Compound & Symmetry & Theory & Electronic permittivity by r2SCAN \\
\hline
trigonal Ga3Tl2Li3K4F18 & No. 164 & DFT-r2SCAN & 2.39 \\
monoclinic GaYSrGeO6 & No. 7 & DFT-r2SCAN & 4.15 \\
K2MgP2S6 & P21/c & DFT-r2SCAN & 3.92 \\
N-Nb2O5 & - & DFT-r2SCAN & 4.89 \\
tetragonal AlZnSiN3 & No. 122 & DFT-r2SCAN & 4.66 \\
YSiTe3 & P21/c & DFT-r2SCAN & 9.92 \\
triclinic As17H9S19 & No. 1 & DFT-r2SCAN & 5.03 \\
rhombohedral Sn4TiGe3O12 & No. 148 & DFT-r2SCAN & 4.39 \\
monoclinic SiAs2O7 & No. 4 & DFT-r2SCAN & 2.97 \\
monoclinic ScGaO3 (scandium gallium oxide) & No. 12 & DFT-r2SCAN & 3.85 \\
monoclinic Cu2ThTi2O7 (copper thorium titanium oxide) & No. 12 & DFT-r2SCAN & 6.02 \\
tetragonal TlS & I4/mcm & DFT-r2SCAN & 8.54 \\
tetragonal AlMgBaLiGeN4 & No. 82 & DFT-r2SCAN & 5.04 \\
monoclinic Al2VO8P & No. 5 & DFT-r2SCAN & 2.40 \\
orthorhombic AlZnSbTe & No. 31 & DFT-r2SCAN & 9.01 \\
tetragonal CaHgF4 (calcium mercury fluoride) & No. 123 & DFT-r2SCAN & 2.70 \\
rhombohedral ordered In0.25Ga0.75Te & No. 160 & DFT-r2SCAN & 8.70 \\
trigonal NiKIO6 & No. 149 & DFT-r2SCAN & 4.37 \\
triclinic RbGaH3 (rubidium gallium hydride) & No. 2 & DFT-r2SCAN & 3.02 \\
alpha-Ti4Bi2O11 & - & DFT-r2SCAN & 6.08 \\
LiPbGaF6 & P-31c & DFT-r2SCAN & 2.48 \\
tetragonal CdCuAgSiSe4 & No. 82 & DFT-r2SCAN & 7.80 \\
triclinic Hg3Bi2OF10 & No. 1 & DFT-r2SCAN & 3.63 \\
rhombohedral BaTiF6 (barium titanium fluoride) & No. 166 & DFT-r2SCAN & 2.53 \\